- clean AlAs(110) surface, neutral Be atom on Al's site, surface supercell of 1.36 nm²: r2SCAN+rVV10 mean length of the Be atom's bonds to the host (in the top atomic layer) 2.23 Å, mean length of the Be atom's bonds to the host (in the second atomic layer) 2.28 Å, mean length of the Be atom's bonds to the host (in the third atomic layer) 2.30 Å, mean length of the Be atom's bonds to the host (in the fourth atomic layer) 2.30 Å, mean length of the Be atom's bonds to the host (in the sixth atomic layer) 2.30 Å